{"compound": "monoclinic Cu2CdSnS2Se2", "space_group": "C2", "system": "biaxially strained by -0.75% in the (001) plane", "method": "LDA", "volume [Å³ per atom]": 21.6}
{"compound": "tetragonal Ga3AsBi2", "space_group": "I-4m2", "method": "r2SCAN", "volume [Å³ per atom]": 28.7}